rubidium lithium rhodium bromide (Rb2LiRhBr6) (P-3m1)
functional: DFT (r2SCAN)
E_form: -1.52 eV/atom

HfTiIrAl8 intermetallic (I4/mmm)
functional: TM
remark: doubtful: it includes the strain energy of another functional's geometry
E_form: -0.45 eV/atom

SrAl2As2 (P63/mmc)
functional: r2SCAN+D3(BJ)-ATM
E_form: -0.82 eV/atom

Ta3NbAu8 (Immm)
functional: DFT (r2SCAN)
E_form: -0.09 eV/atom

cesium silver bromide (Cs5AgBr4) (I4/mmm)
functional: DFT (r2SCAN)
E_form: -1.66 eV/atom

Zr12PdIn3 intermetallic (P4/mmm)
functional: r2SCAN+SOC
remark: doubtful: it includes the strain energy of another functional's geometry
E_form: -0.28 eV/atom

BaBi3 intermetallic (Pm-3m)
functional: hybrid DFT (HSE06)
remark: doubtful: it includes the strain energy of another functional's geometry
E_form: -0.49 eV/atom

yttrium hafnium nitride (Y2HfN3) (I4/mmm)
functional: DFT (PBEsol)
E_form: -1.86 eV/atom

Nb2MoNi intermetallic (P4/mmm)
functional: vdW-DF-C09
remark: doubtful: it includes the strain energy of another functional's geometry
E_form: -0.09 eV/atom

As4BeSi2Zn (I-4)
functional: PET-MAD-S 1.6 (machine-learned potential)
E_form: -0.29 eV/atom

hafnium cobalt germanide (HfCo4Ge6) (I-42m)
functional: DFT (r2SCAN)
E_form: -0.17 eV/atom

Ni2AuGa intermetallic (Pmma)
functional: hybrid DFT (HSE06)
remark: doubtful: it includes the strain energy of another functional's geometry
E_form: -0.21 eV/atom

CN2Ti9Zn3 (P-3m1)
functional: DFT (r2SCAN)
E_form: -0.86 eV/atom

WMo2Al (P42/mmc)
functional: PET-OMAD-S (machine-learned potential)
E_form: -0.17 eV/atom

CsRbZn2P2 (P-3m1)
functional: r2SCAN+D3(BJ)-ATM
E_form: -0.55 eV/atom

FeRuRh8Ni2 intermetallic (Cm)
functional: DFT (PBEsol)
E_form: 0.04 eV/atom